crystal & symmetry & method & result \\
\hline
orthorhombic Bi1 Sb1 Sr2 Zn1 & No. 36 & r2SCAN+rVV10 & 3d-projected electron count per Zn site in the occupied bands 10; normalized first moment of the occupied Zn 3d projected density of states about the VBM -7.40 eV; 6s-projected electron count per Bi site in the occupied bands 1.8; normalized first moment of the occupied Bi 6s projected density of states about the VBM -10.54 eV; 6p-projected electron count per Bi site in the occupied bands 4.8; normalized first moment of the occupied Bi 6p projected density of states about the VBM -1.76 eV \\
tetragonal Ag3 Al4 La2 Sn1 & No. 115 & DFT-r2SCAN & 5d-projected electron count per La site in the occupied bands 2.3; occupied La 5d band center relative to the Fermi level -2.01 eV; 4f-projected electron count per La site in the occupied bands 0.1; occupied La 4f band center relative to the Fermi level -1.62 eV; 4d-projected electron count per Ag site in the occupied bands 9.7; occupied Ag 4d band center relative to the Fermi level -5.61 eV \\